Task: estimate the ωB97M-V//r²SCAN+rVV10 result for the ligand transfer F* + HCOOH → HCOO* + HF, which hands HCOO to a top Sc atom (originally bonded to 5 F) on ScF3(100) at its fivefold site (1.62 nm² cell) (remark: r2SCAN+rVV10 missed its lab check on barriers; a lower path may exist).
Answer: activation energy Ea, referenced to the adsorbed state 1.72 eV, energy of the TS referenced to the separated reactants -0.10 eV and reverse barrier from the adsorbed products 1.38 eV

Q: What does HSE06 at r²SCAN's lattice give for the C–Mg complex (C_i–Mg_Si) in 4H-carborundum (polytype 4H, total charge Q = -1, local symmetry Cs)?
A: The d(C–C) at the defect is 1.274 Å.

Task: estimate the HSE06 result for a Ti interstitial in diamond cubic elemental silicon [Fd-3m, No. 227] (charge 0, spin 1, about C3v symmetry, nucleus: Si with 4 Si at 2.33 to 2.36 Å, 4.8 Å from the atom with the most spin, mean of 3 alike) (remark: the ground state is unsure; the isotropic part lacks core polarization).
Answer: smallest-magnitude principal value of the ²⁹Si hyperfine tensor -14.9 MHz, middle principal silicon-29 HFC value by magnitude -14.9 MHz and ²⁹Si A-tensor eigenvalue of greatest magnitude -16.3 MHz

Task: estimate the r²SCAN-D4/SMD//B3LYP-D4 result for the aqueous cleavage of the Si-C bond of Si(OH)2F-CH2SiH3 (a cluster model of SiC or SiCO) by HF with H3O⁺ (associative reaction path, 1 M etchant as a preformed complex, 3 added explicit waters) (remark: this method missed its lab check).
Answer: Gibbs free energy of the reactant complex relative to the separated reactants at 25 °C 24.7 kJ/mol, ΔG_TS1 referenced to the separate reactants (Si–F bond making and H transfer, T = 25 °C) 51.5 kJ/mol, ΔG of the adduct intermediate with respect to the separate reactants at 25 °C 34.8 kJ/mol, ΔG_TS2 relative to the free reactants (Si-C breaking with H transfer, T = 25 °C) 138.0 kJ/mol and ΔGPC relative to isolated reactants (T = 25 °C) -70.9 kJ/mol

Q: What does ωB97M-V/C-PCM//B3LYP-D4 give for the aqueous cleavage of the Si-O bond of Si(OSiH3)3-OH (a cluster model of SiO2) by water (helped by ethylenediamine) (3 further explicit waters, etchant at 1 mol/L, a second alternative to the lowest path found, associative path) (remark: this method missed its lab check)?
A: The free energy of activation ΔG_act (25 °C, max. rise from reactants or any prior minimum) is 55.1 kJ/mol.

Task: estimate the r²SCAN with half a core hole result for an O atom (of a hydroxyl; neighbours In at 2.17 Å (which has 5 O), In at 2.37 Å (6 O), In at 2.55 Å (6 O); H at 0.993 Å; 0.99 Å from the defect) at interstitial H (charge +1; as a hydroxyl; nearest metals In at 2.4 Å, Zn at 2.6 Å, In at 2.6 Å, In at 2.9 Å and Ga at 3.0 Å) in non-crystalline In–Ga–Zn oxide with [In]:[Ga]:[Zn] = 3:1:1 (broadened by 1 eV, energy scale aligned to the experimental peak of ZnO) (remark: such values missed their lab check; a learned potential made the glass).
Answer: position of the 5th of 5 absorption peaks at the O K edge 545.4 eV

Task: estimate the HSE06 result for the Nb–C complex (Nb_Hf–C_O) in monoclinic hafnium(IV) oxide (charge -2, spin 1/2, on the O site with 4 Hf at a mean 2.20 Å, about C1 symmetry, nucleus: Nb with 1 C at 1.99 Å and 6 O at 2.10 to 2.36 Å, part of the defect and with the most spin) (remark: transition-metal guests' couplings missed their lab check; much of the isotropic part may be the PAW potential's error; the PAW potential put a test molecule's isotropic part far off; the orbital term is left out, and may be large).
Answer: smallest-magnitude principal value of the ⁹³Nb hyperfine tensor -206 MHz, intermediate-magnitude principal value of the ⁹³Nb hyperfine tensor -224 MHz, ⁹³Nb principal hyperfine coupling constant of largest magnitude -499 MHz and core spin-polarization correction to the Fermi-contact hyperfine parameter a_iso of ⁹³Nb -46.4 MHz

Task: estimate the optB86b-vdW on r²SCAN geometries result for a Pt atom occupying a C lattice site in molybdenum monocarbide [P-6m2, No. 187] (element-rich limits at μi = μi(pure element) or where a vacancy formation energy reaches zero, other compounds neglected) (remark: not checked against measurements).
Answer: dissolution energy of Pt from bulk Pt (Mo-rich) 6.48 eV and dissolution energy of Pt from bulk Pt (C-rich) 6.93 eV

Task: estimate the RPBE//rev-vdW-DF2 result for the elementary step CH3OH* → CH3* + OH* on the Mo(110) surface precovered by acetylacetonate (2.3 per nm²) (1.75 nm² cell, acac: acetylacetonate) (remark: the layer has a lower arrangement that the search missed; the barrier may be too low, as DFT didn't follow the whole path).
Answer: ETS − EIS, with the adsorbed reactant as initial state 1.17 eV and ETS relative to the gas-phase reactant 1.25 eV

Task: estimate the r²SCAN on r²SCAN+rVV10 geometries result for a C atom (bonded to 2 O and C) of intact adsorbed acetic acid on bare zinc-blende ZnS(110) (adsorbed at a surface density of 0.82 × 10¹⁴ per cm²).
Answer: ground-state Bader charge of C 1.62 e

Q: What does a mean-field microkinetic model on r²SCAN+rVV10//rev-vdW-DF2 (worse than guessing on published processes) give for thermal ALD of CoSi2 on Si-terminated CoSi2(111) from Co(CH2CHCH2)(CO)3, then SiCl4, then H2 (doses: 10 Pa for 2 s then 100 Pa for 10 s then 100 Pa for 10 s, with 5 s purges) (remark: this model missed its lab check; growth from the precursor alone may be false; the model has no sink for the precursor's carbon, so any that stays limits growth; unlimited, CVD-like growth from an endless supply of gas, off the film's composition, with solid C favoured)?
A: The net Co growth per cycle at 300 °C is 4.2 atoms/nm² and the net Co growth per cycle at 400 °C is 11 atoms/nm².

Q: What does r2SCAN give for an In atom (bonded to 5 O; 3.66 Å from the defect) at an O vacancy holding two H (charge +2; as one H on metal and a hydroxyl; the missing O was bonded to 2 In and 2 Zn; nearest metals In at 1.9 Å, Zn at 2.1 Å, Zn at 2.2 Å, In at 2.6 Å and Zn at 3.7 Å) in non-crystalline In–Ga–Zn oxide with [In]:[Ga]:[Zn] = 5:1:3 (remark: not checked against measurements; a learned potential made the glass; without the cell's charged background, about 0.2 eV higher per unit of positive charge; with the core hole its sign may differ)?
A: The initial-state chemical shift of the In 1s binding energy from its mean in the defect-free film is 0.05 eV and the initial-state chemical shift of the In 1s XPS binding energy from the same atom's defect-free value is -0.01 eV.

Q: What does r2SCAN give for an O atom (bonded to 3 In and 1 Ga; 3.85 Å from the defect) at an O vacancy holding two H (charge +2; as one H on metal and a hydroxyl; the missing O was bonded to 3 In; nearest metals In at 2.1 Å, In at 2.1 Å, In at 2.2 Å, In at 3.0 Å and In at 3.5 Å) in non-crystalline In–Ga–Zn oxide with [In]:[Ga]:[Zn] = 4:1:1 (remark: such values missed their lab check; a learned potential made the glass; the structure isn't a minimum in HSE06)?
A: The electric quadrupole coupling constant C_Q of the O-17 nucleus is -2.05 MHz and the asymmetry parameter of the nuclear quadrupole interaction is 0.58.

Q: What does HSE06-D3(BJ)//r²SCAN+rVV10 with a ωB97M-V cluster correction give for the reaction O-H* + Ge(OMe)4 → O-Ge(OMe)3* + MeOH (first ligand exchange) on α-cristobalite SiO2(101) surface with 4.9 single silanol groups/nm² (in-plane supercell area of 1.63 nm²) (remark: not checked against measurements)?
A: The E_ads before reaction (negative = bound) is -1.19 eV, the final-state energy with the by-product desorbed, referenced to the isolated reactants is -0.84 eV, the reaction energy from isolated reactants to adsorbed products (before desorption) is -1.41 eV and the desorption energy of the gaseous byproduct is 0.57 eV.

Q: What does optB88-vdW//rev-vdW-DF2 give for Ru(CH2C(CH)CH2)* → Ru* + CH2C(CH)CH2* on RuAl(110) (mixed Al/Ru termination) (remark: the same calculation in rev-vdW-DF2 missed its lab check; the barrier may be far too high, as the path may not begin at the reactant's lowest pose)?
A: The ETS − EIS, with the adsorbed reactant as initial state is 1.02 eV.

Q: What does ωB97X-D3(BJ) give for gaseous Cr(C6H6) (name: (benzene)chromium)?
A: The zero-point energy is 2.784 eV.

Task: estimate the optB88-vdW//rev-vdW-DF2 result for the surface reaction Rh(PF3)2_ads → Rh(PF3)_ads + PF3_ads over Rh(100) (remark: the same calculation in rev-vdW-DF2 missed its lab check; a ligand is bound by another atom than usual; an earlier saddle may be higher).
Answer: ETS − EIS, with the adsorbed reactant as initial state 0.06 eV

Task: estimate the PBEsol on r²SCAN+rVV10 geometries result for a shorted capacitor of polar (Pca21) HfO2 (111) between Pd(111) electrodes (6 cation planes thick, fcc Pd strained to fit the film, abrupt single-domain model, polarization counted from cubic fluorite) (remark: the same calculation in HSE06 missed its lab check).
Answer: EC − EF at the interface that the polarisation points away from 2.35 eV, n-type Schottky barrier with polarisation pointing towards the interface 2.19 eV, hole barrier Φh at the interface with negative bound polarization charge 2.00 eV and p-type Schottky barrier with polarisation pointing towards the interface 2.16 eV

Q: What does HSE06 ΔSCF on r²SCAN+rVV10 geometries give for an S atom (bonded to H and C, and to In of the surface; donating an H bond to O) of intact adsorbed EtSH on adsorbate-free In2O3(111) in the bixbyite structure (adsorbed at a surface density of 0.56 × 10¹⁴ per cm²) (remark: not checked against measurements; at best metastable, as a reacted form is lower)?
A: The S 2p3/2 binding energy minus that of S attached to H and C in gaseous CH3CH2SH is -0.18 eV.

Task: estimate the HSE06 result for Al on Zr's site next to Ti on Hf's site in HfZrO4 [Pc] (an ordered alloy, in its lowest form at each charge) (remark: the pair may not be bound; the supercell may bias an open shell's anisotropy; not checked against measurements).
Answer: formation energy change ΔE_form at the VBM for defect charge -3 and a -1.5% hydrostatic change in cell volume 54 meV, formation energy change ΔE_form at the VBM for defect charge -3 and a +1.5% hydrostatic change in cell volume -61 meV, formation energy at -2% (001) biaxial strain relative to the unstrained crystal, charge state -3, Fermi level at the valence band maximum -84 meV, formation energy at +2% (001) biaxial strain relative to the unstrained crystal, charge state -3, Fermi level at the valence band maximum -101 meV, formation energy change ΔE_form at the VBM for defect charge -3 (uniaxial stress ∥ [100], -1% strain) -18 meV and formation energy change ΔE_form at the VBM for defect charge -3 (uniaxial stress ∥ [100], +1% strain) -9 meV

Task: estimate the PBEsol ΔSCF on r²SCAN+rVV10 geometries result for a surface Ni atom (bonded to 9 Ni, and to 2 C and Mo of the adsorbate; 0.1 Å above the adsorbate-free surface's top heavy atom) beside reacted Mo(CO)6 (split into C5MoO5 (on Ni) and CO (on Ni)) on bare Ni(111) (coverage 1.20 per nm²) (remark: its lab check passed, but had no case like this; its calibration, in a metal, may not carry over; other products may be lower; about the mean of a spin-split line).
Answer: Ni 2p3/2 binding energy (referenced to the Fermi level, calibrated to one measured line) 852.18 eV

Task: estimate the PBEsol on HSE06 geometries result for the H–O complex (H_i–O_P) in zinc blende indium monophosphide (charge +1, spin 1/2, about C3v symmetry, nucleus: P with 4 In at 2.54 to 2.56 Å, 3.98 Å from the atom with the most spin, mean of 3 alike) (remark: this charge is never the stable one; the isotropic part lacks core polarization; in a test radical the isotropic part was over 25% off the all-electron value).
Answer: isotropic ³¹P hyperfine coupling constant 43.5 MHz and ³¹P anisotropic hyperfine coupling constant b (A∥ = a + 2b) 16.6 MHz

Q: What does DD-PBE0 on HSE06 geometries give for substitutional vanadium in carbon [Fd-3m, No. 227] (q = -1, S = 1, ~Td)?
A: The total spin population on the C atoms is 0.35 electrons and the total spin population on the V atoms is 1.65 electrons.

Task: estimate the HSE06 on r²SCAN geometries result for an In atom (bonded to 5 O; 3.00 Å from the defect) at an O vacancy (charge +2; the missing O was bonded to 1 In, 1 Ga and 1 Zn; nearest metals Zn at 2.3 Å, In at 2.4 Å, Ga at 2.6 Å, In at 3.0 Å and In at 3.2 Å) in non-crystalline In–Ga–Zn oxide with [In]:[Ga]:[Zn] = 2:3:1 (remark: such values missed their lab check, which had only other elements; a learned potential made the glass; includes a lasting rearrangement of the glass; the sign means little, as η is near 1).
Answer: ¹¹⁵In quadrupolar coupling constant C_Q 123 MHz

Task: estimate the r²SCAN ΔSCF result for an O atom (bonded to 1 Ti at 1.92 Å, 1 Mo at 2.01 Å and 1 Hf at 2.05 Å; bonded to the added Ti; 1.9 Å into the monoclinic HfO2(010) from the electrode's outer plane) at Ti on Hf's site (3.2 Å into the monoclinic HfO2(010) from the electrode's outer plane) in a stack of monoclinic HfO2(010) sandwiched between Mo(110) electrodes with 5.6 additional O atoms/nm² (remark: atoms' shifts narrowly missed their lab check; one small model of the interface).
Answer: O 1s core-level shift relative to the same atom in the defect-free structure -0.02 eV

Task: estimate the BEEF-vdW on rescaled rev-vdW-DF2 geometries result for Nb in place of one Mo atom 4.6 Å below the Si-terminated hexagonal MoSi2(10-11) surface (remark: the same calculation in rev-vdW-DF2 missed its lab check on pure metals).
Answer: substitutional formation energy E_form (Nb supplied by solid niobium, Mo removed to solid molybdenum) -0.13 eV

Q: What does ωB97M-V/SMD//B3LYP-D4 give for the second intermediate in the aqueous cleavage of the Si-N bond of Si(NH2)(OH)2-N(SiH3)2 (a cluster model of silicon nitride) by OH⁻ with N(CH3)4⁺ (3 further explicit waters, etchant at 1 mol/L, its parts already together, associative path; at this point: adduct)?
A: The Wiberg bond index (WBI) for the Si-N bond to the departing group is 0.59, the partial charge on the central Si from IAO population analysis is 1.79 e and the q_IAO(leaving N) is -1.32 e.

Q: What does ωB97M-V//ωB97X-D3(BJ) give for the mono-pyridine adduct TiCl4(py) dissociating in the gas phase to TiCl4 and free pyridine (py: pyridine) (remark: not checked against measurements)?
A: The energy required to break the bond at T = 0 K is 0.65 eV.

Q: What does r2SCAN give for a Ga atom (neighbours O at 1.81, 1.84 and 1.91 Å; H at 1.56 Å; nearest metal In at 3.19 Å; 1.56 Å from the defect) at an O vacancy holding two H (charge 0; as two H on metals; the missing O was bonded to 3 Ga; nearest metals Ga at 2.1 Å, Ga at 2.3 Å, Ga at 2.9 Å, Zn at 3.0 Å and Ga at 3.2 Å) in non-crystalline In–Ga–Zn oxide with [In]:[Ga]:[Zn] = 1:4:1 (remark: not checked against measurements; a learned potential made the glass; includes a lasting rearrangement of the glass; with the core hole its sign may differ)?
A: The initial-state chemical shift of the Ga 1s binding energy from its mean in the defect-free film is 0.22 eV and the initial-state chemical shift of the Ga 1s XPS binding energy from the same atom's defect-free value is 0.32 eV.

Q: What does r²SCAN+rVV10 give for monoclinic P21/c Hf0.5Zr0.5O2 co-doped with Ge (6.25%) and Ce (6.25%) on the cation sublattice (no applied stress, one SQS realization with cell contents Hf14Zr14Ge2Ce2O64) (remark: not checked against measurements)?
A: The shortest cell edge in the pseudocubic setting is 5.132 Å, the intermediate pseudocubic lattice parameter is 5.132 Å and the longest cell edge in the pseudocubic setting is 5.377 Å.

Q: What does ωB97M-V//ωB97X-D3(BJ) give for the reactant complex of the gas-phase oxidative addition Mo(C6H6)(CO)2 + CH3OH → MoH(C6H6)(CH3O)(CO)2 (singlet) (remark: not checked against measurements)?
A: The enthalpy relative to the separated reactants at 298 K is -85.7 kJ/mol.

Q: What does HISS give for a Fe atom occupying an Y lattice site in cubic yttrium sesquioxide [Ia-3, No. 206] (Y site surrounded by 6 O atoms averaging 2.28 Å away, m_tot(q = +1) = 4 μB, m_tot(q = 0) = 5 μB) (remark: the host also self-traps holes; such values missed their lab check)?
A: The vertical absorption energy for exciting a valence band electron to the defect at charge +1 is 2.52 eV.